When triclinic Sr4Ca6Pd3Ir (P1) is calculated with r2SCAN, the mean Pd–neighbor distance (9 nearest neighbors) is 3.285 angstrom.